Calculated properties

- 1T-HfS2, Zr replacing Hf (Zr(Hf)), 1 of 9 replaced: optB88-vdW calculated widest gap in the density of states around EF 0.989 eV, calculated ε(lowest unoccupied) − ε(highest occupied) 0.989 eV; vs measured: undoped HfS2 (P-3m1): band gap 1.96 eV
- monoclinic NaOH, neutral Na vacancy (V(Na)), 24-site supercell: PBE0 (remark: doubtful: the moment doesn't fit the electron count, so bands are partly filled on this k-mesh) calculated widest gap in the density of states around EF 4.037 eV, calculated ε(lowest unoccupied) − ε(highest occupied) 0.000 eV, total spin magnetic moment of the cell 0.500 μB, largest single-site spin moment (m_max) 0.154 μB
- SnSi4C5 (R3m), neutral Sn-on-Si antisite (site 3 of 4), 30-atom cell: HSE06@PBE calculated widest gap in the density of states around EF 1.891 eV, calculated ε(lowest unoccupied) − ε(highest occupied) 1.891 eV
- ordered LiInSe0.5S1.5 (C2), P replacing S (P(S)) (site 2 of 2), P doping level: 16.7%: LDA calculated widest gap in the density of states around EF 1.028 eV, calculated ε(lowest unoccupied) − ε(highest occupied) 0.000 eV